First-principles data

According to HSEsol, Au2Ag7 (space group P-31m, no. 162) has a density of states N(E) averaged over approximately EF ± 0.4 eV of 0.210 states/eV per atom.
According to HSE06, a Ti_Co[0] center in Ti2CrCo (space group P4/mmm, no. 123) (32-atom host supercell) has a density of states N(E) averaged over approximately EF ± 0.4 eV of 0.630 states/eV per atom.
According to LDA, ZrCoGa (space group P-62m) has a density of states N(E) averaged over approximately EF ± 0.4 eV of 0.709 states/eV per atom.
At the r²SCAN+D3(BJ)-ATM level, a V_Ca[0] center (12-fold site) in Ca3Pt2Rh2Ge4 (space group Immm, no. 71) (33-atom host supercell) shows a density of states N(E) averaged over approximately EF ± 0.4 eV of 0.382 states/eV per atom.